DFT results

- Zn2VO4 in Imma, (211) surface: r²SCAN (remark: may be polar) surface energy 1.07 J/m2
- hexagonal LaRhPt<sub>3</sub>B (lanthanum rhodium platinum boride) in P6/mmm: r²SCAN (remark: the magnetic order is undecided) net magnetic moment 0.03 μB/atom
- tetragonal Be<sub>2</sub>SiC<sub>2</sub> in P-4m2: r²SCAN volume 8.1 Å³/atom
- rhombohedral Y<sub>6</sub>VO<sub>12</sub> (yttrium vanadium oxide) in R-3, (21-31) surface plane: r²SCAN surface energy 0.67 J/m2
- monoclinic Y<sub>2</sub>Ru intermetallic in P2<sub>1</sub>/m, spin polarisation off: r²SCAN density 6.38 g/cm³, cohesive energy 5.13 eV/atom, states at Fermi level 0.444 per eV per atom
- Li3Cu13 in Amm2, (211) surface: r²SCAN surface energy 1.42 J/m2
- tetragonal KCo<sub>2</sub>Se<sub>2</sub> (potassium cobalt selenide) in I4/mmm, spin polarisation off: r²SCAN formation energy -0.42 eV/atom
- tetragonal Ba<sub>3</sub>In<sub>2</sub>O<sub>6</sub> (barium indium oxide) in I4/mmm, light: lamp, lifetime: 1, gap: G0W0, bands: semilocal: a photovoltaic cell's simulation (drift-diffusion, with G0W0's gap and AMSET on r2SCAN's bands) cell efficiency under the lamp 0.047 %, open-circuit voltage under the lamp 1.22 V, short-circuit current per watt under the lamp 0 mA/W, fill factor under the lamp 79 %